Q: What does RPBE give for interstitial C at the 52.2° Σ75 asymmetric GB in bcc Mo with (3 -4 0)/(2 -11 10) planes (position 72 in the MLIP stability order of 140 sites (most stable = 1), coverage of 0.67 solute atoms per nm²) (remark: not checked against measurements)?
A: The E$_{seg}$ relative to the most stable site in bulk Mo (negative if bound) is -0.84 eV.